Calculated properties

formula	space group	functional	E_f [eV/atom]	lab value
sodium molybdenum oxide (Na3MoO4)	Pmn21	r²SCAN+U	-1.96	-
calcium vanadium oxide (Ca2VO3)	Immm	r²SCAN+U	-2.88	-
scandium zirconium silicide (Sc3Zr2Si3)	P63/mcm	DFT (r2SCAN)	-0.79	-
Ba2CrO4	P21/c	r²SCAN+U	-2.77	-
PrPtSb	P63mc	DFT (r2SCAN)	-1.27	-
W-Al compound WAl	P4/nmm	DFT (r2SCAN)	-0.12	-
zinc beryllium telluride (ZnBeTe2)	P-4m2	HSE06+D3	-0.47	-
calcium aluminum oxide (CaAl2O4)	P21	r²SCAN+rVV10	-3.35	CaAl2O4 (P21/c): formation enthalpy = -2326.3 kJ/mol, or -3.4444 eV/atom (298.15 K)
Ti4SiN3	P63/mmc	DFT (r2SCAN)	-1.63	-
yttrium tin germanide (YSnGe)	Cmcm	r²SCAN+rVV10	-0.72	-
sodium tin oxide (Na4Sn5O12)	P-1	hybrid DFT (HSE06)	-1.65	-
AgCuCdSiTe4	I-4	hybrid DFT (HSE06)	-0.29	-
Sc-Ni-Bi compound Sc12Ni6Bi	Im-3	DFT (r2SCAN)	-0.41	-
platinum telluride (Pt3Te2)	R32	r²SCAN+rVV10	-0.24	-
Ge2Te3	P-31m	rev-vdW-DF2	-0.03	-
TbFeSi	P4/nmm	DFT (r2SCAN)	-0.55	-
tantalum iron boride (TaFeB)	P-62m	DFT (r2SCAN)	-0.57	-
Y-Co-Al compound Y12Co6Al	Im-3	DFT (r2SCAN)	-0.11	-
cobalt titanium telluride (CoTi2Te4)	C2/m	DFT (r2SCAN)	-0.64	-
K2Se5	P212121	r²SCAN+rVV10	-0.69	-
Ruddlesden–Popper Na2Gd2Ti3O10	-	r²SCAN+U	-3.22	-
scandium indium sulfide (Sc2InS)	R-3m	DFT (r2SCAN)	-1.32	-
YMoC2	Pnma	DFT (PBEsol)	-0.33	-
Sr-Pd-Sn compound Sr3Pd2Sn7	Cmmm	DFT (r2SCAN)	-0.60	-